Calculated properties

With TM, we obtain for a (001) slab of ThCrS3 (Pnma, No. 62) (11.7 Å slab) (remark: not the ground state) an E_vac − E_VBM of 4.10 eV.
With HSE06, we obtain for a (100) slab of ordered Hg0.8Zn0.2S (I-4m2, No. 119) (4.1 Å slab) an E_vac − E_VBM of 5.99 eV.
With PBEsol, we obtain for the (100) surface of HfO2 (Pmn21) (8.5 Å film) an E_vac − E_VBM of 5.23 eV.
With HSE06, we obtain for a (100) slab of nickel selenite (Pnma, No. 62) (8.8 Å slab) (remark: not the ground state) an E_vac − E_VBM of 7.68 eV.
With MS-PBEl, we obtain for a (001) slab of HfSeTe (F-43m, No. 216) (10.9 Å slab) an E_vac − E_VBM of 5.12 eV.
With vdW-DF3-opt1, we obtain for the (11-20) surface of CsTlZn2Sb2 (P-3m1) (6.8 Å film) an E_vac − E_VBM of 3.70 eV.
With LDA, we obtain for a (110) slab of Ag2CdGeSe2Te2 (Fmm2, No. 42) (9.2 Å slab) an E_vac − E_VBM of 5.33 eV.
With r²SCAN, we obtain for neutral Se_S in a sheet of Pb3CdSSe3 (simulation box of 32 atoms) (remark: doubtful) an E_vac − E_VBM of 4.69 eV.
Calculations on a sheet of TlOCl (Pmmn) (3 layers) with vdW-DF3-opt2 yield an E_vac − E_VBM of 7.63 eV.
With LDA, we obtain for a (100) slab of MgSbSe2I (C2/m, No. 12) (19.8 Å slab) an E_vac − E_VBM of 5.55 eV.
Calculations on a (001) slab of dicalcium silicate (C2/c, No. 15) (8.9 Å slab) with MVS yield an E_vac − E_VBM of 6.82 eV.
Calculations on a (110) slab of half-Heusler TiIrAs (10.4 Å slab) with r²SCAN yield an E_vac − E_VBM of 4.24 eV.
With HISS, we obtain for a (11-20) slab of Mg2NiO3 (P-3m1, No. 164) (4.5 Å slab) (remark: doubtful: the run may have ended in a false, metastable or unconverged electronic or spin state) an E_vac − E_VBM of 3.05 eV.
With TPSS, we obtain for a (100) slab of KAuSe (Cmcm, No. 63) (9.7 Å slab) an E_vac − E_VBM of 4.28 eV.
Calculations on a (11-20) slab of ordered Mg0.25Hg0.75Te (R3m, No. 160) (9.2 Å slab) with HSE06 yield an E_vac − E_VBM of 5.57 eV.
With r²SCAN, we obtain for a (11-20) slab of ordered Mg0.4Cd0.6S0.8Se0.2 (R3m, No. 160) (8.2 Å slab) an E_vac − E_VBM of 6.29 eV.
Calculations on an atomically thin sheet of InGeS3 with HISS yield an E_vac − E_VBM of 7.26 eV.
Calculations on an atomically thin sheet of CaSb2O4 (C2/m, No. 12) (1L nanosheet) with HISS yield an E_vac − E_VBM of 6.06 eV.
With HISS, we obtain for a (100) slab of Na5HCl4 (I4/mmm, No. 139) (7.8 Å slab) an E_vac − E_VBM of 6.30 eV.
Calculations on an atomically thin sheet of tin diselenide with rSCAN yield an E_vac − E_VBM of 6.42 eV.
With r²SCAN, we obtain for a (11-20) slab of HgIn4As4Se (R3m, No. 160) (6.5 Å slab) an E_vac − E_VBM of 5.24 eV.
Calculations on a vanadium atom occupying a hafnium lattice site in a sheet of Hf3S4Se2 (site fraction 1/12) with PBEsol yield an E_vac − E_VBM of 5.76 eV.
With r2SCAN+D3(BJ), we obtain for a (010) slab of yttrium sulfide (Pnma, No. 62) (7.7 Å slab) an E_vac − E_VBM of 6.05 eV.
Calculations on a (001) slab of SrSnF6 (Fm-3m, No. 225) (17.5 Å slab) with LDA yield an E_vac − E_VBM of 9.37 eV.
With optB88-vdW, we obtain for a (11-20) slab of CsSrBiBr6 (P312, No. 149) (15.3 Å slab) an E_vac − E_VBM of 6.59 eV.
Calculations on a (010) slab of CaMg2S3 (Immm, No. 71) (8.1 Å slab) with HISS yield an E_vac − E_VBM of 6.18 eV.
Calculations on a (010) slab of CuMnBiSe3 (P21/m, No. 11) (3.9 Å slab) with HISS (remark: not the ground state) yield an E_vac − E_VBM of 5.98 eV.
Calculations on a (11-20) slab of delafossite ScCuO2 (R-3m, No. 166) (4.8 Å slab) with vdW-DF3-opt2 yield an E_vac − E_VBM of 4.44 eV.
With HSE06, we obtain for a (010) slab of Ca2VO4 (thickness t ≈ 14 Å (ordered-cell indices), Mg substitution at the outermost Ca sites) an E_vac − E_VBM of 6.02 eV.
Calculations on a (11-20) slab of ordered Cd0.25Zn0.75Se0.75Te0.25 (P3m1, No. 156) (10.3 Å slab) with HSE06 yield an E_vac − E_VBM of 5.77 eV.
When ZnSe (F-43m) is measured, the ionisation energy is 6.82 eV (vacuum-cleaved surface). Calculations on the (010) surface of ZnSe (Pmmn) (12.3 Å film) with mBEEF yield an E_vac − E_VBM of 6.05 eV.
With PBEsol, we obtain for the (11-20) surface of Sr2ScBiO6 (R-3) (5.8 Å film) an E_vac − E_VBM of 5.55 eV.